Calculated properties

compound  space group  method  permittivity at 633 nm (ε1)  permittivity at 633 nm (ε2)
Ca-La-Ir compound Ca$_{2}$LaIr  Pnma  r2SCAN  -2.1  14